Simulation summary

* Ni₂Pd₃ (C2/c, no. 15), (001) slab, 8.6 Å thick film: HSE06 (remark: doubtful: it includes the strain energy of another functional's geometry) surface energy γ 1.19 J/m2
* Na2TlNbO4 (I-42m): PBEsol (remark: without LO-TO splitting) highest phonon wavenumber at q = 0 (without LO–TO splitting) 779 cm-1
* Hf2PdH2 (I4/mmm), (101) surface, 6.1 Å film: r²SCAN slab thickness d between the centres of the outermost atoms 5.094 Å, smallest interatomic separation 1.909 Å
* Yb2Sn (P63/mmc), neutral Xe interstitial, 36-atom cell, Sn-rich: r²SCAN formation enthalpy 4.61 eV
* Al₈IrCu₇O₁₆ (C2/m, no. 12), closely spaced dopants: Hartree-Fock (remark: doubtful: it includes the strain energy of another functional's geometry) pair binding energy (negative = bound) 1.115 eV
* Ga₈RhIr₅La₄Mg₂ (I4̄2m, no. 121): r²SCAN E_form -0.73 eV/atom
* Ag₂MgSiS₄ (I4̄2m, no. 121), neutral Ag on the Mg site, simulation box of 32 atoms: PBEsol theoretical largest spacing between adjacent energy levels near the Fermi level 1.308 eV, theoretical HOMO-LUMO energy gap ΔEHL 0.000 eV
* Tl2Fe3S4 (Ibam): r²SCAN N(E) within ~0.4 eV of EF 0.704 states/eV per atom